DFT results

formula, system, functional, remark, mean polar displacement Δ_Zr along a [Å], polar displacement parallel to b averaged over zirconium sites [Å], site-averaged Zr polar displacement δ_c [Å], ionic polarisation using formal charges [μC/cm2]
"perovskite BaZrO3 (1 V_Ba + 2 H_i, 8-f.u. supercell)", "most favourable arrangement found, vanishing stress tensor, Pmm2, pseudocubic setting with a ≤ b ≤ c", LDA, not checked against measurements; includes local shifts around the defects, 0.000, 0.062, 0.000, 8.4